Simulation summary

Task: estimate the Stillinger-Weber (force field) result for ordered Cd$_{0.75}$Zn$_{0.25}$S$_{0.75}$Se$_{0.25}$ in Pm, monoclinic.
Answer: bulk modulus 65 GPa